Calculated properties

Q: What does MACE-MPA-0 (machine-learned potential) give for YSc2InN4 (I-4m2) (-2% uniaxial strain along [001])?
A: The E_strained − E_unstrained is 4.295 meV/atom and the uniaxial tensile stress (negative in compression) is -5.582 GPa.